First-principles data

At the PBEsol level, CsLiAu2S2 [Cccm] shows a ρ of 6.69 g/cm^3.

At the r2SCAN level, Ga1 Ir1 Os1 Zr1 [F-43m, no. 216] shows an energy relative to competing phases of 96 meV/atom.

According to r2SCAN, Ag1 B2 Cu1 S4 [I-4, no. 82] has a r2SCAN electronic dielectric constant of 7.52.

According to PBE, D019 WIr3 [P63/mmc] has a ρ of 21.45 g/cm^3, an energy relative to competing phases of -203 meV/atom, an E_coh of 7.96 eV/atom and a D(EF) of 0.54 per eV per atom.

At the DD-r2SCANH with spin-orbit coupling level, F2 La1 Lu1 O2 [P2/c, no. 13] shows a computed electronic band gap of 7.85 eV.

According to r2SCAN, Al1 Fe3 Ti2 [P63/mmc, no. 194] has a maximum magnetic moment on an individual atom of 2.18 μB, a Js of 0.51 T and an absolute value of the spin polarization at EF of 24 %.

Measurements on HgS (α, P3121) find a band gap of 2.03 eV (direct). At the r2SCAN+rVV10 level, mercuric sulfide (HgS) [Cmcm, no. 63] shows a computed electronic band gap of 1.86 eV.

According to HSE06, Cs1 La1 O4 Ti1 [P4/nmm, no. 129] has a computed minimum direct band gap of 4.19 eV, a ρ of 5.58 g/cm^3 and an energy relative to competing phases of 40 meV/atom.

According to PBE, Cs2CoSiO4 [I-4] has a maximum magnetic moment on an individual atom of 2.36 μB, a Js of 0.00 T and a ferromagnetic stabilization energy relative to the lowest competing magnetic order of -2 meV per magnetic atom.

According to HSE06, Ga1 Mg1 Sb1 Te1 [P3m1, no. 156] has a computed electronic band gap of 0.53 eV.

At the r2SCAN level, Sc2NiPdP2 [Pmn21] shows a ΔEf of -1.28 eV/atom.

At the the free ion's multiplets level, filled skutterudite CeRu4Sb12 shows an effective paramagnetic moment μ_eff of the isolated f-electron ion at 300 K of 2.6 μB.

At the r2SCAN+U level, F6 U1 V1 [R-3, no. 148] shows a ρ of 5.27 g/cm^3.

In experiments on PCl5 (P4/n), the density is 2.119 g/cm³ (293 K). At the r2SCAN+D4 level, phosphorus pentachloride (PCl5) [R3m, no. 160] shows a ρ of 1.97 g/cm^3 and an energy relative to competing phases of 24 meV/atom.

According to r2SCAN, calcium metaborate (CaB2O4) [Ima2, no. 46] has a net magnetization of 0.00 μB per atom.

At the r2SCAN level, As3 La3 Mn1 O1 [R3m, no. 160] shows a shear modulus G of 41 GPa and a Young's modulus E of 104 GPa.